## amorphous HfO2 with 6.7 OH/nm², reaction Hf(NEtMe)4 → HfC12H32N4(H)* (in which the surface's O-H bond parts, with what it took from the surface in brackets; Hf(NEtMe)4 = tetrakis(ethylmethylamido)hafnium) at a full inhibitor layer of butylphosphonic acid (bound by BuPO3H2 + OH* → PC4H10O3* + H2O; 3.3 per nm²), at a gas pressure of 10 Pa, in a 1.19 nm² simulation cell
transition-state theory on ωB97M-V//r2SCAN+rVV10 results
remark: not checked against measurements; an unconfirmed saddle; one patch of a glass that a learned potential made; the product can fall back, so it assumes a further step that takes 1 s; with estimated vibrations
log10 of the net turnover frequency in s⁻¹ at 150 °C, neglecting competing reactions: -18.4
log10 of the net turnover frequency in s⁻¹ at 250 °C, neglecting competing reactions: -18.4
log10 of the net turnover frequency in s⁻¹ at 350 °C, neglecting competing reactions: -18.4